Within r2SCAN meta-GGA, the Cs2 F6 Fe1 Rb1 (110) surface (#225) (film thickness 9.7 Å) is found to have an ionization potential of 5.82 eV.
Within r2SCAN+D3(BJ)-ATM, the Ir1 Sr2 (110) surface (#225) (film thickness 12.6 Å) is found to have a work function of 2.83 eV.
Within HSEsol, the (10-10) surface of Y2MnGa3 (P63/mmc) (14.3 Å film) is found to have a density of states within about 0.2 eV of the Fermi level of 0.361 states/eV per atom, a spin polarisation near the Fermi level of 27.77 % and a largest spin moment on one atom of 4.181 μB.
The neutral hafnium vacancy (VHf) (11-fold site) in B1 Ge2 Hf6 (#157) (periodic cell with 27 atoms) was studied in DFT-LDA, where its density of states within about 0.4 eV of the Fermi level equals 0.764 states/eV per atom.